Computed values

* wurtzite GaN (P6_3mc), hydrogen in an interstitial position (H_i): DD-RSH-CAM nearest-neighbor H-N distance (charge state +1) 1.00 Å, nearest-neighbor H-Ga distance (charge state -1) 1.84 Å
* w-InN, hydrogen in an interstitial position (H_i): r2SCAN meta-GGA nearest-neighbor H-N distance (charge state +1) 1.03 Å